| formula | symmetry | case | theory | magnetic moment [μ_B/atom] |
|---|---|---|---|---|
| orthorhombic Nb1 O4 V1 | Cmmm | ferromagnetic (010) planes stacked antiferromagnetically | PBEsol | 0.0 |
| orthorhombic Mn1 Ni1 Pd1 Pt1 | Pmmm | at 16 GPa | LAK | 1.3 |